Relaxed structures from a DFT study of C2H4 adsorbed on hydroxylated wurtzite ZnO(0001), with 5.6 bridging OH per nm²

They can include metastable forms and reference structures, such as a clean host or a free molecule. Learned potentials proposed many of the starting structures, and made any amorphous part.

A slab (C2H16O54Zn48), relaxed in r2SCAN+rVV10 with the first 54 atoms held:
120
Lattice="11.174 0 0 -5.587 9.677 0 0 0 33" pbc="T T F"
H 0.863 1.576 5
H 6.45 1.576 5
H 0.863 4.802 5
H 6.45 4.801 5
H 0.863 8.027 5
H 6.45 8.027 5
O 0.86 1.577 5.964
O 6.447 1.577 5.964
O 3.672 3.197 5.997
O 9.259 3.197 5.997
O 0.86 4.803 5.964
O 6.447 4.803 5.964
O -1.915 6.423 5.997
O 3.672 6.423 5.997
O 0.86 8.028 5.964
O 6.447 8.029 5.964
O -1.915 9.648 5.997
O 3.672 9.649 5.997
Zn 4.475 1.585 6.592
Zn 10.062 1.585 6.592
Zn 1.898 3.19 6.626
Zn 7.486 3.19 6.626
Zn -1.112 4.81 6.592
Zn 4.475 4.81 6.592
Zn -3.688 6.416 6.626
Zn 1.899 6.416 6.626
Zn -1.112 8.036 6.592
Zn 4.475 8.036 6.592
Zn -3.688 9.642 6.626
Zn 1.898 9.642 6.626
O 4.606 1.587 8.586
O 10.193 1.587 8.586
O 1.752 3.179 8.559
O 7.339 3.179 8.559
O -0.981 4.812 8.586
O 4.606 4.812 8.586
O 1.752 6.405 8.559
O 7.339 6.405 8.559
O -0.981 8.038 8.586
O 4.606 8.038 8.586
O -3.836 9.63 8.559
O 1.752 9.63 8.559
Zn 3.638 3.2 9.166
Zn 9.225 3.2 9.166
Zn -1.949 6.425 9.166
Zn 3.638 6.425 9.166
Zn -1.949 9.651 9.166
Zn 3.638 9.651 9.166
Zn 0.864 1.565 9.272
Zn 6.451 1.565 9.272
Zn 0.864 4.791 9.272
Zn 6.451 4.79 9.272
Zn 0.864 8.016 9.272
Zn 6.451 8.016 9.272
O 9.195 0 11.138
O 3.587 3.165 11.143
O 9.198 3.213 11.115
O -2.009 6.376 11.118
O 3.578 6.423 11.14
O -1.967 9.615 11.117
O 0.892 1.551 11.244
O 6.466 1.598 11.225
O 6.429 4.81 11.21
O 6.451 8.019 11.215
O 0.905 8.052 11.232
O 0.887 4.801 11.263
Zn 4.56 1.552 11.713
Zn 10.144 1.622 11.732
Zn 4.535 4.798 11.704
Zn -1.027 7.981 11.666
Zn 4.547 8.042 11.697
Zn -1.039 4.801 11.792
Zn 7.387 0.004 11.92
Zn 1.784 3.168 11.933
Zn 7.395 3.228 11.899
Zn 7.358 6.405 11.921
Zn -3.766 9.593 11.903
Zn 1.776 6.436 11.95
O 4.429 4.772 13.638
O -1.016 7.857 13.569
O 4.483 8.075 13.631
O 4.544 1.466 13.653
O 10.156 1.701 13.666
O -1.016 4.787 13.722
O 7.38 3.295 13.848
O 7.406 0.092 13.947
O 7.295 6.405 13.886
O -3.7 9.522 13.892
O 1.787 3.097 14.002
O 1.762 6.489 14.005
Zn 9.333 0.063 14.319
Zn 3.73 3.099 14.341
Zn 3.701 6.437 14.343
Zn 0.78 1.404 14.357
Zn 6.345 1.718 14.427
Zn 0.803 4.783 14.415
Zn -1.985 6.367 14.399
Zn 0.727 8.162 14.44
Zn -1.793 9.479 14.374
Zn 6.228 4.814 14.528
Zn 9.236 3.243 14.618
Zn 6.256 7.995 14.551
O 10.98 0.016 15.647
O 5.34 3.109 15.66
O 5.265 6.408 15.691
O -0.386 9.181 15.803
O -1.527 6.571 16.293
O 0.308 4.811 16.38
H -0.443 5.522 16.443
H -0.749 8.472 16.362
H 10.914 0.098 16.603
H 5.271 2.974 16.609
C -1.599 3.206 16.597
H 5.128 6.387 16.642
H 0.527 2.806 16.7
H -2.245 6.348 16.891
H 9.392 2.19 16.968
C -0.183 3.591 16.991
H 8.858 3.847 17.122
H -0.075 3.732 18.075

A slab (C2H16O54Zn48), relaxed in r2SCAN+rVV10 with the first 54 atoms held:
120
Lattice="11.174 0 0 -5.587 9.677 0 0 0 33" pbc="T T F"
H 0.863 1.576 5
H 6.45 1.576 5
H 0.863 4.802 5
H 6.45 4.801 5
H 0.863 8.027 5
H 6.45 8.027 5
O 0.86 1.577 5.964
O 6.447 1.577 5.964
O 3.672 3.197 5.997
O 9.259 3.197 5.997
O 0.86 4.803 5.964
O 6.447 4.803 5.964
O -1.915 6.423 5.997
O 3.672 6.423 5.997
O 0.86 8.028 5.964
O 6.447 8.029 5.964
O -1.915 9.648 5.997
O 3.672 9.649 5.997
Zn 4.475 1.585 6.592
Zn 10.062 1.585 6.592
Zn 1.898 3.19 6.626
Zn 7.486 3.19 6.626
Zn -1.112 4.81 6.592
Zn 4.475 4.81 6.592
Zn -3.688 6.416 6.626
Zn 1.899 6.416 6.626
Zn -1.112 8.036 6.592
Zn 4.475 8.036 6.592
Zn -3.688 9.642 6.626
Zn 1.898 9.642 6.626
O 4.606 1.587 8.586
O 10.193 1.587 8.586
O 1.752 3.179 8.559
O 7.339 3.179 8.559
O -0.981 4.812 8.586
O 4.606 4.812 8.586
O 1.752 6.405 8.559
O 7.339 6.405 8.559
O -0.981 8.038 8.586
O 4.606 8.038 8.586
O -3.836 9.63 8.559
O 1.752 9.63 8.559
Zn 3.638 3.2 9.166
Zn 9.225 3.2 9.166
Zn -1.949 6.425 9.166
Zn 3.638 6.425 9.166
Zn -1.949 9.651 9.166
Zn 3.638 9.651 9.166
Zn 0.864 1.565 9.272
Zn 6.451 1.565 9.272
Zn 0.864 4.791 9.272
Zn 6.451 4.79 9.272
Zn 0.864 8.016 9.272
Zn 6.451 8.016 9.272
O 3.618 3.167 11.132
O -1.947 6.438 11.13
O 3.583 6.385 11.125
O 3.619 9.614 11.127
O 0.834 1.538 11.19
O 6.464 1.61 11.244
O 9.187 3.23 11.15
O 0.877 4.796 11.209
O 6.487 4.804 11.225
O 0.89 8.022 11.228
O 6.42 8.019 11.213
O -1.971 9.675 11.199
Zn 10.113 1.585 11.699
Zn 4.568 4.798 11.698
Zn -1.002 8.031 11.743
Zn 4.591 1.621 11.829
Zn 1.764 3.151 11.821
Zn -1.006 4.827 11.781
Zn 4.522 7.979 11.773
Zn 1.788 6.39 11.946
Zn 7.402 6.441 11.859
Zn -3.854 9.625 11.883
Zn 1.802 9.658 11.873
Zn 7.389 3.206 11.975
O 10.043 1.581 13.623
O 4.624 4.708 13.623
O 1.725 2.993 13.744
O -0.946 4.897 13.719
O 4.439 7.867 13.709
O -0.976 8.099 13.718
O 7.43 0.006 13.838
O -3.726 6.525 13.815
O 4.596 1.637 13.853
O 1.742 6.379 13.921
O -3.861 9.594 13.883
Zn 3.613 0.009 14.036
O 7.415 3.277 14.011
Zn 3.564 3.236 14.33
Zn 3.729 9.585 14.305
Zn -1.803 3.262 14.355
Zn 6.41 4.949 14.359
Zn -1.874 6.467 14.436
Zn 0.89 8.072 14.377
Zn 0.631 1.517 14.534
Zn 3.668 6.201 14.535
Zn 0.891 4.633 14.575
Zn 6.236 7.982 14.563
Zn 6.495 1.595 14.714
O -0.213 3.169 15.689
O 2.798 4.593 15.69
O 5.53 6.287 15.704
O 5.299 9.599 15.672
O -1.314 6.533 16.291
O 0.438 8.319 16.349
H -1.174 9.637 16.342
H -0.277 7.564 16.449
C 6.242 1.086 16.638
H -0.323 3.273 16.638
H 2.861 4.524 16.646
H 5.154 9.629 16.621
H 5.531 6.202 16.661
C -0.188 9.52 16.838
H -1.991 6.506 16.969
H 5.727 1.91 17.147
H 7.195 0.956 17.166
H -0.405 9.336 17.901

A slab (C2H16O54Zn48), relaxed in r2SCAN+rVV10 with the first 54 atoms held:
120
Lattice="11.174 0 0 -5.587 9.677 0 0 0 33" pbc="T T F"
H 0.863 1.576 5
H 6.45 1.576 5
H 0.863 4.802 5
H 6.45 4.801 5
H 0.863 8.027 5
H 6.45 8.027 5
O 0.86 1.577 5.964
O 6.447 1.577 5.964
O 3.672 3.197 5.997
O 9.259 3.197 5.997
O 0.86 4.803 5.964
O 6.447 4.803 5.964
O -1.915 6.423 5.997
O 3.672 6.423 5.997
O 0.86 8.028 5.964
O 6.447 8.029 5.964
O -1.915 9.648 5.997
O 3.672 9.649 5.997
Zn 4.475 1.585 6.592
Zn 10.062 1.585 6.592
Zn 1.898 3.19 6.626
Zn 7.486 3.19 6.626
Zn -1.112 4.81 6.592
Zn 4.475 4.81 6.592
Zn -3.688 6.416 6.626
Zn 1.899 6.416 6.626
Zn -1.112 8.036 6.592
Zn 4.475 8.036 6.592
Zn -3.688 9.642 6.626
Zn 1.898 9.642 6.626
O 4.606 1.587 8.586
O 10.193 1.587 8.586
O 1.752 3.179 8.559
O 7.339 3.179 8.559
O -0.981 4.812 8.586
O 4.606 4.812 8.586
O 1.752 6.405 8.559
O 7.339 6.405 8.559
O -0.981 8.038 8.586
O 4.606 8.038 8.586
O -3.836 9.63 8.559
O 1.752 9.63 8.559
Zn 3.638 3.2 9.166
Zn 9.225 3.2 9.166
Zn -1.949 6.425 9.166
Zn 3.638 6.425 9.166
Zn -1.949 9.651 9.166
Zn 3.638 9.651 9.166
Zn 0.864 1.565 9.272
Zn 6.451 1.565 9.272
Zn 0.864 4.791 9.272
Zn 6.451 4.79 9.272
Zn 0.864 8.016 9.272
Zn 6.451 8.016 9.272
O 3.573 3.206 11.124
O -1.96 6.391 11.144
O 3.609 6.427 11.111
O 3.595 9.635 11.147
O -1.979 9.664 11.129
O 0.882 1.545 11.233
O 6.437 1.569 11.229
O 9.194 3.22 11.154
O 0.903 4.802 11.231
O 6.455 4.815 11.21
O 6.461 7.987 11.232
O 0.888 8.07 11.207
Zn 10.141 1.578 11.672
Zn 4.543 4.811 11.72
Zn -1.018 8.037 11.665
Zn 4.531 1.62 11.756
Zn -0.977 4.809 11.773
Zn 4.55 8.011 11.756
Zn 7.334 3.194 11.875
Zn 7.398 6.388 11.941
Zn 1.803 6.455 11.883
Zn -3.786 9.589 11.886
Zn 1.783 3.174 11.953
Zn 1.783 9.661 11.965
O 10.12 1.612 13.628
O 4.54 4.827 13.629
O -1.042 8.054 13.586
O 4.432 1.686 13.69
O 4.52 8.001 13.695
O -0.887 4.759 13.76
O 1.802 6.589 13.823
O 1.689 3.085 13.939
O 7.337 3.206 13.851
O 7.487 6.347 13.929
O -3.763 9.497 13.895
O 7.392 0.056 13.974
Zn 9.219 3.218 14.148
Zn 0.764 1.415 14.341
Zn -1.784 6.421 14.338
Zn 3.723 9.644 14.324
Zn -1.856 9.663 14.293
Zn 3.633 3.326 14.526
Zn 6.281 4.809 14.544
Zn 3.673 6.358 14.496
Zn 6.312 7.929 14.527
Zn 0.697 8.096 14.526
Zn 6.217 1.632 14.567
Zn 0.967 4.939 14.552
O 10.912 0.147 15.694
O 2.666 4.838 15.742
O -0.274 6.497 15.738
O 5.467 6.466 15.733
O -0.316 9.658 15.699
O 5.451 3.211 15.758
H 5.136 0.007 16.649
H 8.706 1.678 16.582
H -0.279 2.776 16.554
C 8.789 2.759 16.649
C -1.192 3.359 16.636
H 10.888 0.151 16.654
H 5.323 3.228 16.709
H 7.861 3.315 16.732
H -1.082 4.437 16.696
H 2.666 4.882 16.701
H 5.43 6.479 16.692
H -0.389 6.75 16.658
